1. Mg3Li2As2S in P4/mmm, No. 123, germanium substituting for arsenic (GeAs), 1/8 substitution: PBE substitution energy E_sub 1.47 eV